Crystal & Case & Theory & Remark & E(TS) − E(free molecule) − E(empty glass) [eV] & ΔE‡ relative to the molecule's lowest minimum beside the bond [eV] \\
\hline
amorphous GeS2 & reaction S-S + H2O → S-OH + H-S of one molecule with one S-S bond, at one 2.05 Å bond picked for a low product, with the attacked S bonded to 2 S, and the leaving S to 1 S and 1 Ge at an angle of 98° to the bond & rev-vdW-DF2 on r²SCAN+rVV10 geometries & barely checked against measurements; a learned potential made the glass; probably about 0.2 eV too low, to judge by coupled cluster on molecules & 1.75 & 2.18 \\